First-principles data

We ran PBEsol on a Ge dopant on a Ga site (site 1 of 3) in orthorhombic Sr2Au3CuGa4 (C222) (1 in 12) and found that its density of electronic states g(E) within roughly 0.4 eV on either side of the Fermi level is 0.429 states/eV per atom.